First-principles data

PBEsol run on Pd5Ag(0 1 0) surface [Cmmm], 5.9 Å thick film (remark: doubtful) finished: density of states within about 0.2 eV of the Fermi level = 1.569 states/eV per atom
mBEEF run on HfCoAl2(0 0 1) surface [Cmcm], 16.5 Å thick film finished: density of states within about 0.2 eV of the Fermi level = 0.430 states/eV per atom
r²SCAN run on Ir3Zn(1 0 0) surface [I4/mmm], 3.8 Å thick film finished: density of states within about 0.2 eV of the Fermi level = 0.849 states/eV per atom
PBEsol run on Ti6CSb2(1 0 1) surface [Fm-3m], 14.3 Å thick film finished: density of states within about 0.2 eV of the Fermi level = 1.075 states/eV per atom
r²SCAN run on FePt5Zn4(1 1 0) surface [P4/mmm], 7.9 Å thick film finished: density of states within about 0.2 eV of the Fermi level = 0.409 states/eV per atom, spin polarisation near the Fermi level = -27.49 %, largest spin moment on one atom = 3.434 μB
PBEsol run on SrAg2GaSi, slab model of the (100) surface, ~9 Å thick, indexed on the ordered crystal's axes, outermost Ag replaced by Au finished: density of states within about 0.2 eV of the Fermi level = 0.366 states/eV per atom
r2SCAN+SOC run on ZrAuGa [P-6m2] finished: density of states within about 0.2 eV of the Fermi level = 0.286 states/eV per atom
r2SCAN-L run on CaInF6 [Fm-3m] finished: density of states within about 0.2 eV of the Fermi level = 1.737 states/eV per atom
r²SCAN run on MgNb2Ir2(1 0 0) surface [P4/mbm], 3.8 Å thick film finished: density of states within about 0.2 eV of the Fermi level = 1.363 states/eV per atom
WC run on Ti2Ge(1 0 1) surface [I4/mcm], 15.6 Å thick film finished: density of states within about 0.2 eV of the Fermi level = 0.759 states/eV per atom
r²SCAN run on Zr2Ti2BiSb(1 0 0) surface [I4mm], 4.0 Å thick film finished: density of states within about 0.2 eV of the Fermi level = 1.184 states/eV per atom
vdW-DF3-opt2 run on ZrPtGa2(0 0 1) surface [Pnma], 9.8 Å thick film finished: density of states within about 0.2 eV of the Fermi level = 0.593 states/eV per atom
MS-B86bl run on NbRhAl2, (110) film, about 8 Å thick (on the ordered crystal's own axes), with Ru for the outermost Al finished: density of states within about 0.2 eV of the Fermi level = 0.843 states/eV per atom
rMS-RPBEl run on YbCuSb [P63mc] (remark: doubtful) finished: density of states within about 0.2 eV of the Fermi level = 0.074 states/eV per atom
r²SCAN run on Ba2Mg3Pt2(1 1 0) surface [C2/m], 12.0 Å thick film finished: density of states within about 0.2 eV of the Fermi level = 0.466 states/eV per atom
PBEsol run on In5P4As [R-3m] (remark: doubtful) finished: density of states within about 0.2 eV of the Fermi level = 0.450 states/eV per atom
PBEsol run on SrCa2Cu9 [C2/m], (100) surface, 4.2 Å film (remark: doubtful: the k-mesh, or the interpolation on it, may be too coarse) finished: density of states within about 0.2 eV of the Fermi level = 0.343 states/eV per atom
PBEsol run on IrAlO4 [Cmmm] finished: density of states within about 0.2 eV of the Fermi level = 0.393 states/eV per atom, shear modulus (Hill average) = 119.3 GPa, Young's modulus (Hill average) = 307.2 GPa, Poisson's ratio (Hill average) = 0.287, longitudinal speed of sound in a polycrystal = 7.079 km/s, transverse speed of sound in a polycrystal = 3.868 km/s
PBEsol run on AgCuAl [P21/m], (100) surface, 8.2 Å film finished: density of states within about 0.2 eV of the Fermi level = 0.300 states/eV per atom
HSE06 run on Ti2Al5 [C2/m], (100) surface, 11.3 Å film finished: density of states within about 0.2 eV of the Fermi level = 0.411 states/eV per atom
HSE06 run on Co3Zn(11-20) surface [R-3m], 6.3 Å thick film finished: density of states within about 0.2 eV of the Fermi level = 0.182 states/eV per atom, spin polarisation near the Fermi level = 52.25 %, largest spin moment on one atom = 2.207 μB
optB88-vdW run on TiNb2(1 0 0) surface [I4/mmm], 11.4 Å thick film finished: density of states within about 0.2 eV of the Fermi level = 1.218 states/eV per atom
LDA run on Zr3In, (0001) film, about 10 Å thick, with Pb for the outermost In finished: density of states within about 0.2 eV of the Fermi level = 1.260 states/eV per atom
TM run on PdAg4Sn(1 1 0) surface [C2/m], 7.6 Å thick film finished: density of states within about 0.2 eV of the Fermi level = 0.349 states/eV per atom